First-principles data

Ba2AuTe2F2 [P-4m2], neutral F vacancy (site 1 of 2), 28-atom cell by LDA => electronic density of states near the Fermi level (within about 0.4 eV) 0.434 states/eV per atom
Ga2Al2As3Sb [P3m1, #156], Be substituting for Al (site 2 of 2), 1 in 8 by PBEsol => ΔE_sub 0.67 eV
tetragonal VIr, Mo substituting for vanadium, 1 in 16 by PBEsol => ΔE_sub 0.45 eV
Zn3SSeTe [Imm2, #44] by r2SCAN => directionally averaged hole effective mass (harmonic mean) 0.293 m_0